{"compound": "wurtzite GaN with 16.7% In on the cation sublattice", "system": "(0001) film, εxx = εyy = +1%, single SQS cell (Ga40In8N48), lowest unconstrained switching pathway found, 48 f.u. switched", "method": "r2SCAN+rVV10", "saddle-point volume per cation site [Å3]": 24.57, "lattice parameter ratio c/a of the transition-state structure": 1.624, "computed band-gap energy (at the transition state) [eV]": 1.65}
{"compound": "NiSi", "space_group": "Pnma", "system": "Ir on Ni's site", "method": "PBEsol on r2SCAN geometries", "remark": "not checked against measurements", "solution energy of Ir relative to bulk Ir and bulk Ni [eV]": -0.29}
{"compound": "amorphous InGaZnO_x (In/Ga/Zn molar ratio 2/1/3)", "system": "O atom (neighbours Ga at 1.86 Å (which has 4 O), Zn at 1.98 Å (4 O), Zn at 2.06 Å (4 O), In at 2.25 Å (6 O)), no defects, quench #6, broadening = 1 eV, energy calibrated to expt. ZnO peak", "method": "r2SCAN with half a core hole", "remark": "such values missed their lab check; a learned potential made the glass", "O K-edge onset energy (σ = 0.25 Mb) [eV]": 532.52, "O K-edge XAS centroid (528–548 eV) [eV]": 538.74, "photon energy of the 1st of 2 absorption maxima at the oxygen K edge [eV]": 535.4, "O K-edge absorption peak energy (2nd of 2 peaks) [eV]": 538.3}
{"compound": "OH on Cl/Mo(321) at an Cl precoverage of 7.2 atoms/nm²", "system": "A = 1.11 nm²", "method": "rev-vdW-DF2", "remark": "this method missed its lab check on clean surfaces", "energy of formation from H2O(g) and H2(g) [eV]": -1.39, "adsorption energy difference from the bare surface (positive if weaker) [eV]": 0.41}
{"compound": "amorphous InGaZnO_x (In/Ga/Zn molar ratio 1/4/1)", "system": "O atom (of a hydroxyl; neighbours Ga at 2.08 Å (which has 5 O), In at 2.18 Å (5 O), In at 2.38 Å (6 O); H at 0.989 Å; 0.99 Å from the defect) at interstitial H (charge +1; as a hydroxyl; nearest metals Ga at 2.4 Å, Zn at 2.5 Å, In at 2.6 Å, In at 2.8 Å and Zn at 3.4 Å)", "method": "LAK ΔSCF on r2SCAN geometries", "remark": "a learned potential made the glass; without the cell's charged background, about 0.2 eV higher per unit of positive charge", "EB(O 1s) − ⟨EB(O 1s, defect-free film)⟩ [eV]": 1.74}
{"compound": "the reaction MoP(PF3)4* → MoP(PF3)3* + PF3* on Mo/N-terminated β-Mo2N(001)", "method": "harmonic transition-state theory on RPBE//rev-vdW-DF2", "remark": "a pose with a barely broken bond is lower; the barrier may be too low, as DFT didn't follow the whole path; an earlier saddle may be higher", "decadic logarithm of the forward rate coefficient in s⁻¹ at 200 °C": 11.1, "decadic logarithm of the forward rate coefficient in s⁻¹ at 300 °C": 11.4, "decadic logarithm of the forward rate coefficient in s⁻¹ at 400 °C": 11.7}
{"compound": "Ga7AlAs8", "space_group": "F-43m", "system": "Ba on Ga's site, an ordered alloy, on the 24g site with 4 As neighbours at a mean 2.46 Å", "method": "DD-RSH-CAM", "minimum Ba–As interatomic distance in charge state +1 [Å]": 2.90, "off-center distance of the Ba dopant, charge state +1 [Å]": 1.16, "minimum Ba–As interatomic distance in charge state 0 [Å]": 2.93, "off-center distance of the Ba dopant, charge state 0 [Å]": 1.00, "minimum Ba–As interatomic distance in charge state -1 [Å]": 2.94, "off-center distance of the Ba dopant, charge state -1 [Å]": 0.94}
{"compound": "gas-phase reaction SiHCl3 + CH3CH2OH → SiCl3OCH2CH3 + H2", "method": "ωB97X-D3(BJ)", "activation entropy at 298 K and 1 bar relative to the separated reactants on the singlet surface [J/(mol K)]": -170.8, "zero-point vibrational energy contribution to the enthalpy of activation from separated reactants along the singlet path [kJ/mol]": -5.6}
{"compound": "monoclinic ZrO2", "space_group": "P21/c", "system": "C on O's site, on the O site with 3 Zr neighbours at a mean 2.09 Å, net spin 1 μB at charge +3 and 2 μB at charge +2", "method": "r2SCAN + one-dimensional multiphonon theory with HSE06 coupling", "remark": "it has rearranged away from the named sites; one charge is never the lowest (negative U); the spin is unsure; one vibration describes it poorly; from an extrapolated curve; other routes probably dominate; such values missed their lab check badly, and real capture can be far faster", "direct NMP electron capture cross section, 300 K, charge state +3 [cm²]": 3.8e-18}
{"compound": "bare copper (110) substrate", "system": "band of the antisymmetric deformation of CH3 bonded to Si (mixed with the umbrella of CH3 bonded to N; 6 modes per cell) at the reacting site after the step SiMe3(NMe2) → SiMe3* + NMe2*, simulation cell of 1.1 nm²", "method": "r2SCAN+rVV10", "remark": "such values missed their lab check in r2SCAN+rVV10; the product may have lower forms", "ω_harm (lowest mode of the band) [cm-1]": 1413, "highest harmonic frequency in the band [cm-1]": 1443}
{"compound": "La:ZrO2 in the antipolar Pbca phase, 12.5 cation% La, with compensating V_O on 3.12% of O sites", "system": "0% biaxial strain relative to the polar phase's (001) plane, lowest-energy orientation for this phase, one Zr28La4O62 SQS cell", "method": "DFT-PBEsol", "remark": "not checked against measurements", "pseudocubic short-axis length [Å]": 5.127, "intermediate-length cell edge in the pseudocubic setting [Å]": 5.168, "largest of the three pseudocubic cell lengths [Å]": 5.257}
{"compound": "orthorhombic (Pca2_1) Hf0.5Zr0.5O2(001) ferroelectric capacitor with W(110) electrodes at zero bias", "system": "8 cation planes thick, ordered alloy, bcc W strained to fit the film, abrupt single-domain model, polarization counted from cubic fluorite, with 1/2 O added and 1/2 H added for each outermost cation at its top interface, polarized away from the top interface", "method": "PBEsol on r2SCAN+rVV10 geometries", "remark": "not checked against measurements", "out-of-plane electric field in the film (negative when opposite to the polarization) [MV/cm]": 2.2}
{"compound": "amorphous InGaZnO_x (In/Ga/Zn molar ratio 3/1/1)", "system": "O atom (bonded to 4 In; 3.39 Å from the defect) at an O vacancy (charge 0; the missing O was bonded to 3 In; nearest metals In at 1.7 Å, In at 1.9 Å, In at 2.0 Å, In at 3.6 Å and Zn at 3.7 Å)", "method": "LAK on r2SCAN geometries", "remark": "such values missed their lab check; a learned potential made the glass", "oxygen-17 quadrupolar coupling C_Q [MHz]": -1.37}
{"compound": "a-InGaZnO4 (6.9 OH/nm²)", "system": "band of the antisymmetric C-H stretch of CH2 bonded to C and N (2 modes per cell) at the reacting site before the step O-H* + O-SiH2(NEt2)* → (O)2SiH2* + HNEt2 (earlier: SiH2(NEt2)2 binds at O-H and loses NEt2 as HNEt2), simulation cell of 1.2 nm²", "method": "r2SCAN+rVV10", "remark": "one small patch, and a learned potential made the glass", "average bond length for the stretching mode [Å]": 1.096, "Cartesian force constant of the bonded pair projected onto the bond axis [eV/Å²]": 28.9}
{"compound": "the aqueous cleavage of the Hf-O bond of Hf(OH)3-OHf(OH)3 (a cluster model of HfO2) by HO2⁻ (keeping its O-O bond)", "system": "3 further explicit waters, etchant at 1 mol/L, a path on which the metal first binds the new group", "method": "r2SCAN-D4/SMD//B3LYP-D4", "remark": "this method missed its lab check; the change with temperature is unreliable; the metal has fewer neighbors than in many solids, so may react far more easily than its film; the metal may hold too few waters; ωB97M-V's barriers on metals are below measured ones; forms with a further bridge, which can be much lower, were left out", "log10(k_Eyring/s⁻¹) per bond at 80 °C with 1 mol/L etchant": 6.8}
{"compound": "amorphous In-Zn oxide (In:Zn = 1:3)", "system": "In atom (bonded to 5 O; 3.67 Å from the defect) at an O vacancy holding one H (charge -1; as H on metal; the missing O was bonded to 3 In and 1 Zn; nearest metals Zn at 1.8 Å, In at 1.9 Å, Zn at 2.0 Å, In at 2.8 Å and In at 3.7 Å)", "method": "LAK on r2SCAN geometries", "remark": "such values missed their lab check, which had only other elements; a learned potential made the glass; it may ionize in a larger cell; metals trap two of the electrons, and in HSE06 such forms are almost never as stable as charge +1; includes a lasting rearrangement of the glass", "¹¹⁵In C_Q [MHz]": 189}
{"compound": "parallel bilayer of CdI2-type ZnCl2 on HfS2 sliding from AbC AbC to AbC BcA stacking", "system": "stacking listed bottom to top, anions in uppercase, layers strained to a common in-plane lattice constant", "method": "HSE06-D3(BJ) on r2SCAN+rVV10 geometries", "remark": "not checked against measurements", "change in the electrostatic potential step (top vacuum minus bottom vacuum) [mV]": -23.0, "switchable out-of-plane polarization P_2D (half the absolute change in dipole per area) [pC/m]": 0.102}
{"compound": "zinc-blende indium phosphide", "space_group": "F-43m", "system": "Na substitutional on In (Na_{In}), spin-polarized, total moment 0 μB at charge state 0 and 1 μB at charge state -1", "method": "HISS", "remark": "the spin is unsure; this method missed its lab check", "trap level Et − Ev (-/0) [eV]": 0.31, "trap depth Ec − Et (-/0) [eV]": 1.41}
{"compound": "the reaction Ir(EtCp)(cod)* → Ir(cyclo[C(CHCH3)CHCHCHCH])(cod)* + H* on Ir(211) precovered with 5.5 H per nm²", "system": "1.82 nm² cell, cod: 1,5-cyclooctadiene", "method": "RPBE//rev-vdW-DF2", "remark": "any barrier to entering the layer is left out", "saddle-point energy with respect to the gaseous reactant [eV]": 1.68}
{"compound": "gaseous AcOMe", "system": "name: methyl acetate", "method": "binary-encounter-Bethe (BEB) theory on G0W0 levels//ωB97X-D3(BJ)", "remark": "not checked against measurements", "electron energy at the peak of the ionisation cross section [eV]": 86}
{"compound": "five-coordinate site of GaF3(01-12)", "system": "ligand transfer F* + Al(C2H5)3 → C2H5* + AlF(C2H5)2, which hands C2H5 to a top Ga atom (originally bonded to 5 F), cell area 2.01 nm²", "method": "HSE06-D3(BJ)//r2SCAN+rVV10", "remark": "r2SCAN+rVV10 missed its lab check on barriers; a lower path may exist; a more strongly bound state lies off this path", "effective barrier including desorption, defined as the largest rise from any state to a later state [eV]": 2.03}
{"compound": "silicon carbide", "space_group": "F-43m", "system": "fluorine on the carbon sublattice at the C-core 90° Shockley partial dislocation, Burgers vector 1/6⟨112⟩, line along ⟨110⟩, glide plane (111), core structure: glide set, with the double-period reconstruction, one defect per 12.3 Å of line", "method": "DFT-r2SCAN", "remark": "not checked against measurements; an electronic state is unsure", "(+3/+2) transition level above the bulk valence band maximum for the defect in bulk material [eV]": 0.66, "(+2/+1) transition level above the bulk valence band maximum for the defect in bulk material [eV]": 0.87}
{"compound": "reaction Zr(CH3)2Cp2* + H* → Zr(CH3)Cp2* + CH4* on Si-terminated ZrSi2(021) (axes c < a < b)", "method": "optB88-vdW//rev-vdW-DF2", "remark": "the same calculation in rev-vdW-DF2 missed its lab check", "reaction barrier referenced to the separately adsorbed reactants [eV]": 1.24}
{"compound": "near-interfacial V_O defect with one H atom added, a-ZrO2 on a-Al2O3", "system": "d_int = 0.1 Å (in a-Al2O3, from interface #1)", "method": "HISS", "remark": "one site in one model; not checked against measurements", "binding energy of H relative to a free H atom (positive if bound), charge state -1 before and after binding [eV]": 3.18, "H binding energy with EF at the conduction band edge of a-ZrO2 (free-atom reference, positive = bound) [eV]": 3.15}
{"compound": "SiH3CH3(ads) → CH3(ads) + SiH3(ads) on the Si-terminated (111) surface of CoSi2 at a CH2CHCH2 precoverage of 6.3 nm⁻²", "system": "A = 1.12 nm²", "method": "harmonic transition-state theory on optB88-vdW//rev-vdW-DF2", "remark": "the same calculation in rev-vdW-DF2 missed its lab check on clean surfaces' barriers; the surface itself rearranges; the barrier may be too high, as the path starts above the reactants' lowest state; a structure isn't fully relaxed; the layer rearranges into a higher form than its reference, and a lower one may exist; the search may have missed a lower arrangement of the layer; the barrier may be too low, as DFT didn't follow the whole path", "decadic logarithm of the forward rate coefficient in s⁻¹ at 200 °C": -23.5, "decadic logarithm of the forward rate coefficient in s⁻¹ at 300 °C": -17.4, "decadic logarithm of the forward rate coefficient in s⁻¹ at 400 °C": -13.1}
{"compound": "amorphous In-Zn-O with In:Zn = 1:5", "system": "O atom (bonded to 4 Zn at 1.97 to 1.99 Å), quenched sample no. 3, free of defects", "method": "DFT-r2SCAN", "remark": "such values missed their lab check; a learned potential made the glass", "oxygen-17 quadrupolar coupling C_Q [MHz]": 1.13, "asymmetry ηQ of the quadrupole coupling tensor": 0.78}
{"compound": "solid Ti(C11H21Si2)2(NH2) (C11H21Si2 has SMILES C[Si](C)(C)c1cc[c-]([Si](C)(C)C)c1)", "system": "molecular crystal, space group P21/c, Z = 4 in the primitive cell", "method": "PBE0-D4//rev-vdW-DF2", "remark": "the same calculation in rev-vdW-DF2 missed its lab check on differences between like compounds", "sublimation energy excluding zero-point and thermal contributions [kJ/mol]": 129.5, "heat of sublimation at 298 K (approximated as static energy − 2RT) [kJ/mol]": 124.6, "D4 dispersion correction to the static sublimation energy [kJ/mol]": 157.0}
{"compound": "amorphous In-Zn-O with In:Zn = 1:2", "system": "O atom (bonded to 2 In and 2 Zn at 1.93 to 2.30 Å) (the lower in coupling of 2 such), quenched sample no. 4, free of defects", "method": "HSE06 on r2SCAN geometries", "remark": "such values missed their lab check; a learned potential made the glass", "oxygen-17 quadrupolar coupling C_Q [MHz]": 2.18}
{"compound": "M-phase (P21/c) HfO2 (101) film with 8 layers of metal ions and vacuum on both sides", "system": "H2O adsorbed on both faces, 3 per 41 Å² on each", "method": "r2SCAN+rVV10", "remark": "not checked against measurements; sensitive to the arrangement of H; the k-mesh can miss a band edge", "bulk-referenced electron affinity (average of the two surfaces) [eV]": 1.52}
{"compound": "Ge(100)-(2×1) with every dimer capped by one OH and one H, the OH groups aligned on one side of the row", "system": "Cl atom (in Cl3Ti; bonded to Ti; one of 3 alike) of the adsorbed product of the step O-H* + TiCl4 → O-TiCl3* + HCl, adsorbed at an areal density of 0.78/nm²", "method": "r2SCAN ΔSCF on r2SCAN+rVV10 geometries", "remark": "its lab check passed, but had no case like this; the product may have lower forms", "EB(Cl 2p3/2) (adsorbate-free surface E_vac = 0, calibrated to one experimental line) [eV]": 203.75}
{"compound": "amorphous In-Zn-O with In:Zn = 5:1", "system": "In atom (bonded to 6 O; 2.44 Å from the defect) at an O vacancy holding one H (charge +1; as H on metal; the missing O was bonded to 4 In; nearest metals In at 2.0 Å, In at 2.4 Å, In at 2.4 Å, In at 2.9 Å and In at 3.4 Å)", "method": "LAK on r2SCAN geometries", "remark": "such values missed their lab check, which had only other elements; a learned potential made the glass", "¹¹⁵In C_Q [MHz]": 174}
{"compound": "Si3H8(ads) → SiH3SiH2SiH2(ads) + H(ads) on WSi2(112) (tetragonal, Si termination, Br precoverage 6.4 nm⁻²)", "system": "A = 1.24 nm²", "method": "harmonic transition-state theory on RPBE//rev-vdW-DF2", "remark": "the layer has a lower arrangement that the search missed; the surface itself rearranges; the layer rearranges into a higher form than its reference, and a lower one may exist; the saddle is mainly another motion than the bond's breaking", "base-10 logarithm of the reaction probability per incident gas molecule at 300 °C, if not blocked by the layer": -25.5}